Calculated properties

| formula | space group | theory | theoretical band gap [eV] |
|---|---|---|---|
| magnesium zirconium rhodium germanide (Mg2ZrRh4Ge) | P4/mmm | r2SCAN+SOC | 0.00 |